1. bare monoclinic-phase HfO2 (001) substrate, Cl atom (bonded to 2 Hf of the surface) of reacted SiCl4 (split into Cl3Si (on Hf and O) and Cl (on Hf)), coverage 0.95 per nm²: PBEsol ΔSCF on r2SCAN+rVV10 geometries (remark: its lab check passed, but had no case like this; the surface is metastable, as it has a lower form; includes a rearrangement of the slab; other products may be lower) binding energy E_b of the chlorine 2p3/2 level with respect to the vacuum level of the surface without adsorbates (calibrated to one measured line) 204.72 eV
2. a-SiO2 with OH coverage of 4.1 nm⁻², Cl atom (in a molecule with no bond to the surface; bonded to Si; one of 2 alike) of intact adsorbed SiMe2Cl2, coverage 0.69 per nm²: PBEsol ΔSCF on r2SCAN+rVV10 geometries (remark: its lab check passed, but had no case like this; one small patch, and a learned potential made the glass; the surface is metastable, as it has a lower form) binding energy E_b of the chlorine 2p3/2 level with respect to the vacuum level of the surface without adsorbates (calibrated to one measured line) 205.40 eV